According to r²SCAN+rVV10, a polar o-phase (Pca21) HfO2 (101) film with 8 layers of metal ions and vacuum on both sides (polar axis c, with 1 × (O replaced by NH) on each face per 36 Å² cell) (remark: not checked against measurements; it may have no barrier to the lower form; sensitive to the arrangement of H; only metastable; the k-mesh can miss a band edge) has an ionisation energy (polarization's positive face) of 4.37 eV, an ionisation energy (polarization's negative face) of 6.23 eV, an electron affinity (polarization's positive face) of 1.66 eV, an electron affinity (polarization's negative face) of 3.52 eV and a computed band gap (counting any surface states) of 2.7 eV.
At the one-shot HSE06 on r²SCAN+rVV10 orbitals and geometries level, a polar o-phase (Pca21) ZrO2 (001) film with 6 layers of metal ions and vacuum on both sides (polar axis c, with 1 × (OH⁻ added on the positive face and H⁺ added on the negative face) per 27 Å² cell) (remark: this method missed its lab check; sensitive to the arrangement of H; the k-mesh can miss a band edge) shows an ionisation energy (from the bulk band edge, polarization's positive face) of 7.52 eV and an ionisation energy (from the bulk band edge, polarization's negative face) of 7.55 eV.
At the one-shot HSE06 on r²SCAN+rVV10 orbitals and geometries level, an isolated slab with 6 metal-atom layers built from bulk P21/c Hf0.5Zr0.5O2 in the (010) orientation (Hf and Zr in alternate planes, with 2 HF taken up on each face per 27 Å² cell) (remark: this method missed its lab check; sensitive to the arrangement of H; the k-mesh can miss a band edge) shows an ionisation energy (from the bulk band edge, mean of both faces) of 8.31 eV.